Calculated properties

Crystal & Symmetry & System & Theory & Remark & Substitution energy [eV] \\
\hline
Zn$_{3}$Ca$_{5}$ & Fmmm & $\mathrm{Ga_{Zn}}$ defect (site 2 of 3), 1 in 12 & r2SCAN & - & -0.52 \\
Ca2Pt7GaP3 & F222 & S substituting for P (4-fold site), 1 in 12 & MACE-MPA-0 (machine-learned potential) & - & 0.32 \\
AuRh$_{2}$Ti$_{3}$ & P4/mmm & $\mathrm{Nb_{Ti}}$ defect (next to 8 Rh and 4 Ti), 1 in 12 & rev-vdW-DF2 & doubtful: it includes the strain energy of another functional's geometry & 1.02 \\
Ca2SnO4 & Pbam & Ta substituting for Sn, 1 in 4 & LAK & doubtful: it includes the strain energy of another functional's geometry & -2.64 \\
PdNaKSe$_{2}$ & Cmc2$_{1}$ & $\mathrm{Al_{Pd}}$ defect, 1 in 6 & HSE06 & doubtful: it includes the strain energy of another functional's geometry & 0.61 \\
Ti2Pt2SSe7 & P3m1 & Cl substituting for Se (site 6 of 7), 1 in 21 & PET-MAD-S 1.6 (machine-learned potential) & doubtful: it includes the strain energy of another functional's geometry & -0.90 \\
CaOF & C2/m & $\mathrm{Cl_{O}}$ defect, 1 in 8 & MACE-MPA-0 (machine-learned potential) & - & 1.75 \\
SnIn$_{3}$Zn$_{4}$Ba$_{2}$ & P$\bar{4}$m2 & $\mathrm{Al_{Zn}}$ defect (site 2 of 3), 1 in 16 & vdW-DF3-opt1 & doubtful: it includes the strain energy of another functional's geometry & -0.04 \\
CsRbSn2O3 & R-3m & N substituting for O, 1 in 12 & r2SCAN & - & 4.64 \\
Al$_{2}$GaP$_{3}$ & P3m1 & $\mathrm{Ge_{Ga}}$ defect (site 2 of 2), 1 in 8 & WC & doubtful: it includes the strain energy of another functional's geometry & 1.36 \\
Mg$_{8}$SiGe$_{3}$ & Pm$\bar{3}$m & $\mathrm{Bi_{Ge}}$ defect, 1 in 6 & LDA & doubtful: it includes the strain energy of another functional's geometry & 0.71 \\
RuWO5 & Amm2 & Se substituting for O (next to 2 Ru and 1 W), 1 in 20 & optB88-vdW & doubtful: it includes the strain energy of another functional's geometry & 3.84 \\
Zn$_{6}$CdS$_{7}$ & R3m & $\mathrm{I_{S}}$ defect (site 4 of 7), 1 in 21 & LDA & doubtful: it includes the strain energy of another functional's geometry & 2.46 \\
Al$_{2}$Ga$_{3}$P$_{3}$Sb$_{2}$ & Cm & $\mathrm{Ge_{P}}$ defect (site 2 of 2), 1 in 9 & GAM & doubtful: it includes the strain energy of another functional's geometry & 1.39 \\
ZnCa$_{3}$O & R$\bar{3}$m & $\mathrm{Al_{Zn}}$ defect, 1 in 7 & PET-OMat-S (machine-learned potential) & - & -0.24 \\
NbZr$_{2}$Hf$_{2}$N$_{5}$ & I4mm & $\mathrm{P_{N}}$ defect (next to 4 Hf and 2 Zr), 1 in 25 & PET-OMAD-S (machine-learned potential) & - & 3.46 \\
SiN2 & Pa-3 & Ru substituting for Si, 1 in 16 & r2SCAN & - & 5.33 \\
2H-Ag & - & $\mathrm{Zr_{Ag}}$ defect, 1 in 36 & r2SCAN+SOC & doubtful: it includes the strain energy of another functional's geometry & 0.45 \\
Ga$_{4}$Rh$_{3}$ & R$\bar{3}$m & $\mathrm{Ir_{Rh}}$ defect (14-fold site), 1 in 12 & LDA & doubtful: it includes the strain energy of another functional's geometry & 0.60 \\
SnGa$_{4}$Zn$_{3}$La$_{2}$ & C222 & $\mathrm{Lu_{La}}$ defect, 1 in 6 & HSE06 & - & 1.34 \\
Rh$_{2}$RuZr$_{3}$ & P$\bar{3}$m1 & $\mathrm{Ti_{Zr}}$ defect (next to 5 Rh and 3 Ru), 1 in 18 & HSE06 & - & 0.19 \\
AlCo$_{2}$Si$_{2}$ & P$\bar{3}$m1 & $\mathrm{Ge_{Co}}$ defect, 1 in 12 & BLYP & doubtful: it includes the strain energy of another functional's geometry & 3.47 \\
Ga$_{3}$Pt$_{4}$Y$_{2}$Si & P$\bar{4}$m2 & $\mathrm{Pb_{Si}}$ defect, 1 in 4 & rMS-RPBEl & doubtful: it includes the strain energy of another functional's geometry & 1.81 \\
infinite-layer CuCaO$_{2}$ & - & $\mathrm{N_{O}}$ defect, 1 in 16 & HSE06 & - & 4.76 \\
Ta$_{2}$Hf$_{3}$S$_{3}$Se$_{7}$ & P3m1 & $\mathrm{I_{Se}}$ defect (site 4 of 7), 1 in 21 & r2SCAN+D3(BJ) & - & 0.62 \\
Cu$_{6}$TiGeSe$_{8}$ & I$\bar{4}$m2 & $\mathrm{Te_{Se}}$ defect (next to 3 Cu and 1 Ti), 1 in 16 & r2SCAN+SOC & doubtful: it includes the strain energy of another functional's geometry & 0.65 \\
α-PbO & P4/nmm & Ni substituting for Pb, 1 in 16 & r2SCAN+rVV10 & doubtful & 0.98 \\
Zr3Ta3Al2C4 & P3m1 & Sn substituting for Al (next to 6 Al, 3 Ta and 3 Zr), 1 in 6 & MACE-MPA-0 (machine-learned potential) & - & 0.05 \\
Ga$_{7}$Te$_{10}$ & R32 & $\mathrm{Cl_{Te}}$ defect (site 1 of 5), 1 in 20 & PBEsol & - & -0.37 \\
V$_{2}$CaO$_{6}$ & C2/m & $\mathrm{C_{O}}$ defect (site 3 of 3), 1 in 18 & r2SCAN & - & 8.29 \\
orthorhombic BeSiN$_{2}$ & - & $\mathrm{Cr_{Si}}$ defect, 1 in 8 & HSE06 & - & 3.26 \\
AlSc$_{3}$N$_{2}$ & P6$_{3}$/mmc & $\mathrm{S_{N}}$ defect, 1 in 16 & r2SCAN & - & 1.33 \\